HISS gives N_O defect near the interface between amorphous SiO2 and the amorphous InGaZnO4 beneath it (layer: amorphous InGaZnO4, distance from interface 1: 2.5 Å, bonded atoms: 1 Ga + 1 In + 1 Zn) (remark: one site in one model; shallow levels aren't counted; includes a wider rearrangement of the stack; a more oxidized form may be more stable; its depth differs with its charge) a thermodynamically stable charge state with EF at the valence band maximum of amorphous InGaZnO4 of 5 e and a stable charge state at the CBM of amorphous InGaZnO4 of -1 e.